{"compound": "ZrTiS2Se2", "space_group": "P2/m", "system": "2D sheet, layer count 1", "method": "rev-vdW-DF2", "cleavage energy [J m⁻²]": 0.34}
{"compound": "TiNbSe", "space_group": "P4/nmm", "system": "sheet, 2 layers", "method": "r²SCAN+D3(BJ)", "cleavage energy [J m⁻²]": 0.74}
{"compound": "TaNbCSe2", "space_group": "P3m1", "system": "2D sheet, layer count 1", "method": "r²SCAN+D3(BJ)", "cleavage energy [J m⁻²]": 0.53}
{"compound": "ZrSn2S6", "space_group": "P-31m", "system": "sheet, 2 layers", "method": "LDA", "cleavage energy [J m⁻²]": 0.22}